[r2SCAN+rVV10] amorphous SiO2 with 4.1 OH per nm², reaction CoCp(CO)2 → Co(C5H5)(CO)* + CO (CoCp(CO)2 = dicarbonyl(cyclopentadienyl)cobalt) at a full inhibitor layer of bis(dimethylamino)dimethylsilane (bound by SiMe2(NMe2)2 + H* → SiC4H12N* + C2H7N; 2.1 per nm²), less one molecule per cell,, 1.45 nm² cell (remark: one patch of a glass that a learned potential made; the reference layer relaxed to a lower form; the slab has a lower form): transition-state Bader charge of the reacting O atom = -1.65 e, transition-state Bader charge of the reacting Co atom = 0.77 e, transition-state Bader charge of the reacting C atom = 1.09 e